crystal & symmetry & system & functional & remark & result \\
\hline
monoclinic BiSb3Se6 & P21/m & substitutional sulfur impurity at the selenium site (site 4 of 6), sublattice concentration 1/24 & PET-OMAD-S (machine-learned potential) & - & substitution energy -0.03 eV \\
hexagonal CsVI3 & P63/mmc & neutral iodine monovacancy, 30-atom supercell, elemental reference states & r²SCAN & not the ground state & formation energy 3.10 eV \\
ScGa2N3 & Cmc21 & (010) surface, 8.6 Å film & r²SCAN & - & ionization potential 5.50 eV \\
tetragonal Mn2Ga3 & P4/m & substitutional tin impurity at the gallium site (next to 8 Ga and 4 Mn), sublattice concentration 1/18 & r²SCAN & doubtful & net spin moment of the cell 38.99 μB \\
Hf3Ge & P1 & Al substituting for Ge, 1 in 8 & PET-MAD-S 1.6 (machine-learned potential) & - & substitution energy 1.32 eV \\
TaCo2Al & Fm-3m & (110) surface, 8.3 Å film & HSE & - & net magnetic moment 0.50 μB per atom \\
Nb5Ir4Zn & P4/mmm & Sc substituting for Nb (site 2 of 3), 1 in 20 & BEEF-vdW & - & density of states within about 0.4 eV of the Fermi level 0.833 states/eV per atom \\
cubic HfV3N4 & Pm-3m & - & GGA-PBEsol & - & formation energy -1.25 eV per atom \\
monoclinic PdAuSn6Sb2 & C2 & (100) facet, 5.8 Å thick film & GGA-PBEsol & - & density of states within about 0.2 eV of the Fermi level 0.472 states/eV per atom \\
orthorhombic LaFe2PN & Cmcm & substitutional selenium impurity at the phosphorus site, sublattice concentration 1/6 & r²SCAN & - & density of states within about 0.4 eV of the Fermi level 0.673 states/eV per atom; spin polarisation near the Fermi level -29.90 %; largest spin moment on one atom 2.521 μB \\
trigonal Sc6IrTe2 & P31m & substitutional tin impurity at the iridium site, sublattice concentration 1/6 & GGA-PBEsol & - & density of states within about 0.4 eV of the Fermi level 1.025 states/eV per atom \\
tetragonal TaPd & P4/mmm & (101) facet, 11.5 Å thick film & mBEEF & - & density of states within about 0.2 eV of the Fermi level 0.971 states/eV per atom \\